{"formula": "C16H15N5O", "sg": "P-1", "xc": "r²SCAN+rVV10 shifted to the HSE06 gap", "refractive index at 589 nm (at 46° from c)": 1.62, "refractive index at 589 nm (at 20° from a)": 1.84, "refractive index at 589 nm (at 46° from b)": 2.02}